Simulation summary

HSE06 gives sulfur replacing carbon (S_C) (site 1 of 2) in V4GaC3 [P6_3/mmc] (16.7% S) a density of states within about 0.4 eV of the Fermi level of 0.393 states/eV per atom. r2SCAN gives Ru2Zn11In [C2] (far pair) a density of states within about 0.4 eV of the Fermi level of 0.357 states/eV per atom and an interaction energy of the pair (negative for attraction) of -0.025 eV. HSE06 gives Y6GaTe5 [C2/m] a density of states within about 0.4 eV of the Fermi level of 0.366 states/eV per atom. SOGGA11 predicts that a neutral native bismuth interstitial (Bi_i) in Mg2BiN [R-3m] (28-atom cell) has a density of states within about 0.4 eV of the Fermi level of 0.114 states/eV per atom.